DFT results

- α-cristobalite SiO₂(101) slab bearing 4.9 single silanols (≡Si-OH) per square nanometer of surface, band of the symmetric C-H stretch of CH3 bonded to N (2 modes per cell) at the reacting site after the step O-H* + SiMe2(NMe2)2 → O-SiMe2(NMe2)* + HNMe2, cell covering 1.6 square nanometres: r2SCAN+rVV10 (remark: such values missed their lab check in r2SCAN+rVV10; the product may have lower forms) harmonic vibrational frequency of the band's lowest mode 2969 cm-1, harmonic vibrational frequency of the band's highest mode 2976 cm-1